First-principles data

We ran PBEsol on HSE06 geometries on a substitutional Hf impurity at the Ga site next to the O self-interstitial (Hf_Ga–O_i) in β-Ga2O3 (C2/m) (charge 0, spin 1/2, on the Ga site with 6 O at a mean 2.00 Å, about C1 symmetry, nucleus: Ga with 4 O at 1.83 to 1.89 Å, 2.37 Å from the atom with the most spin) (remark: this charge is never the stable one; the isotropic part lacks core polarization) and found that its isotropic hf interaction constant a of ⁶⁹Ga is -31.7 MHz and its Ga-69 dipolar hyperfine constant A_dip (A∥ = A_iso + 2A_dip) is -0.55 MHz. We ran hybrid DFT (HSE06) on a substitutional As impurity at the N site next to a substitutional Fe impurity at the Ga site (As_N–Fe_Ga) in wurtzite GaN (charge 0, spin 5/2, about C3v symmetry, nucleus: Ga with 4 N at 1.94 to 1.97 Å, 4.71 Å from the atom with the most spin) (remark: the isotropic part lacks core polarization) and found that its isotropic hf interaction constant a of ⁶⁹Ga is 3.58 MHz and its Ga-69 dipolar hyperfine constant A_dip (A∥ = A_iso + 2A_dip) is 0.56 MHz.